DFT results

a-SiO2 with 4.1 surface OH sites per nm², band of the bend of OH bonded to Si (mixed with the Si-O stretch of OH bonded to Si; motion of the slab's own bonds; the higher in wavenumber of 2 such; one mode per cell) at the reacting site before the step O-H* + SiH2I2 → O-SiH2I* + HI, computational cell 1.5 nm² in area; r²SCAN+rVV10 (remark: not checked against measurements; one small patch, and a learned potential made the glass; less sure, as it couples to atoms that were held); absolute IR intensity A per cell (E-field perpendicular to the surface): 79 km/mol
clean Si(001)-(2×1) surface, band of the umbrella of SiH3 bonded to Si (one mode per cell) at the reacting site after the step Si2H6(g) → Si2H5* + H* (at neighbouring atoms of two dimers in one row (bare Si and bare Ge)), computational cell 2.4 nm² in area; rev-vdW-DF2 (remark: not checked against measurements; the product may have lower forms); absolute IR intensity A per cell (E-field perpendicular to the surface): 0.3 km/mol